First-principles data

| compound | system | method | remark | result |
|---|---|---|---|---|
| bare Pt(111) | ordered monolayer of the phosphonic acid C11H25O4P (R-PO(OH)2 → RPO3H* + ½ H2, R = 11-hydroxyundecyl), 4.28 molecules per nm², 2 per cell | optB88-vdW on rev-vdW-DF2 geometries | this kind of calculation missed its lab check; such changes were mostly too negative; noisy by about 0.05 eV | change in work function on coating -0.75 eV |
| clean Cu(110) | ordered monolayer of the carboxylic acid C11H5F17O2 (R-COOH → RCOO* + ½ H2, R = 1H,1H,2H,2H-perfluorodecyl), 3.19 molecules per nm², 2 per cell | BEEF-vdW on rev-vdW-DF2 geometries | this kind of calculation missed its lab check; such changes were mostly too negative; a thicker slab binds a little more weakly | change in work function on coating 1.40 eV |
| bare rutile SnO2(110) | ordered monolayer of the sulfonic acid C12H26O3S (R-SO3H → RSO3* + H*, R = dodecyl, H* on a surface anion), 3.11 molecules per nm², 2 per cell | BEEF-vdW on rev-vdW-DF2 geometries | this kind of calculation missed its lab check; sensitive to the slab's thickness; such changes were mostly too negative | change in work function on coating (the step in the vacuum level, with no band bending) -1.42 eV |
| clean Ta(110) | ordered monolayer of the phosphonic acid C8H19O3P (R-PO(OH)2 → RPO3* + H2, R = octyl), 5.21 molecules per nm², 2 per cell | r²SCAN+rVV10 on rev-vdW-DF2 geometries | this kind of calculation missed its lab check; such changes were mostly too negative | change in work function on coating -3.20 eV |
| bare RuAl(110) | ordered monolayer of the thiol C18H38S (R-SH → RS* + ½ H2, R = octadecyl), 3.99 molecules per nm², 1 per cell | BEEF-vdW on rev-vdW-DF2 geometries | this kind of calculation missed its lab check; r2SCAN+rVV10's magnetism here may be an artefact; such changes were mostly too negative | change in work function on coating -1.12 eV |
| clean Ag(111) | ordered monolayer of the alcohol C8H18O (R-OH → RO* + ½ H2, R = octyl), 5.56 molecules per nm², 2 per cell | BEEF-vdW on rev-vdW-DF2 geometries | this kind of calculation missed its lab check; such changes were mostly too negative | change in work function on coating -0.53 eV |
| OH-terminated α-Al2O3(0001) with a bridging OH density of 15.3 nm⁻² | ordered monolayer of the aminosilane C10H12F5NSi (O-H* + R-SiMe2(NMe2) → O-SiMe2R* + HNMe2, R = pentafluorophenyl), 2.04 molecules per nm², 2 per cell | optB88-vdW on rev-vdW-DF2 geometries | this kind of calculation missed its lab check; such changes were mostly too negative | change in work function on coating (the step in the vacuum level, with no band bending) 0.98 eV |
| OH-saturated 4H-SiC(0001), each outermost Si carrying one OH | ordered monolayer of the silanetriol C4H12O3Si (O-H* + R-Si(OH)3 → O-Si(OH)2R* + H2O, R = butyl), 4.07 molecules per nm², 1 per cell | rev-vdW-DF2 | this kind of calculation missed its lab check; on the hexagonally stacked one of this polytype's two terraces; such changes were mostly too negative; the silanes aren't cross-linked; the uncoated slab has two close forms, which differ in work function | change in work function on coating (the step in the vacuum level, with no band bending) 0.81 eV |
| clean TiC(100) surface | ordered monolayer of the amine C4H11N (R-NH2 → RNH2*, R = butyl), 4.29 molecules per nm², 2 per cell | r²SCAN+rVV10 on rev-vdW-DF2 geometries | this kind of calculation missed its lab check; such changes were mostly too negative | change in work function on coating -2.27 eV |
| clean Ir(111) | ordered monolayer of the phosphonic acid C7H9O3P (R-PO(OH)2 → RPO3H* + ½ H2, R = benzyl), 4.49 molecules per nm², 2 per cell | rev-vdW-DF2 | this kind of calculation missed its lab check; such changes were mostly too negative | change in work function on coating -2.19 eV |
| clean Al(111) | ordered monolayer of the carboxylic acid C7HF5O2 (R-COOH → RCOO* + ½ H2, R = pentafluorophenyl), 2.9 molecules per nm², 1 per cell | BEEF-vdW on rev-vdW-DF2 geometries | this kind of calculation missed its lab check; such changes were mostly too negative; a thicker slab binds a little more weakly | change in work function on coating 0.13 eV |
| clean Rh(111) | ordered monolayer of the amine C8H19N (R-NH2 → RNH2*, R = octyl), 4.6 molecules per nm², 2 per cell | BEEF-vdW on rev-vdW-DF2 geometries | this kind of calculation missed its lab check; such changes were mostly too negative | change in work function on coating -3.05 eV |